DFT results

crystal  symmetry  case  functional  result  observed
W2MoGeSi5  Cm, no. 8  -  PET-OMAD-S (machine-learned potential)  lowest optical-branch frequency at the BZ center (negative for an imaginary mode) 133.9 cm-1  -
MoReS4  -  nanosheet  DFT-LDA  lowest optical-branch frequency at the BZ center (negative for an imaginary mode) 118.5 cm-1  -
HfGeO4  P-4m2, no. 115  -  r²SCAN  lowest optical-branch frequency at the BZ center (negative for an imaginary mode) -36.50 cm-1  -
InScN2  P3m1, no. 156  -  PET-OMat-S (machine-learned potential)  lowest optical-branch frequency at the BZ center (negative for an imaginary mode) 121.3 cm-1  -
quartz (SiO2)  P3221, no. 154  -  PBEsol+D3(BJ)-ATM  lowest optical-branch frequency at the BZ center (negative for an imaginary mode) 127.9 cm-1; direction-averaged optical dielectric constant 2.547; orientationally averaged refractive index in the long-wavelength limit 1.596; Δn (n_e − n_o) 0.011  electronic permittivity = 2.4 (α-quartz), refractive index = 1.553 (quartz, at 589.3 nm, 293 K), size of the birefringence = 0.0091 (quartz, single crystal, at 589 nm, positive uniaxial)
CoPtSi4  P4/mmm, no. 123  -  MACE-MPA-0 (machine-learned potential)  lowest optical-branch frequency at the BZ center (negative for an imaginary mode) 90.17 cm-1  -
GaInAsSb  P3m1, no. 156  -  MACE-MPA-0 (machine-learned potential)  lowest optical-branch frequency at the BZ center (negative for an imaginary mode) 44.32 cm-1  -
SnWO5  Pm, no. 6  -  PET-OMAD-S (machine-learned potential)  lowest optical-branch frequency at the BZ center (negative for an imaginary mode) -104.9 cm-1  -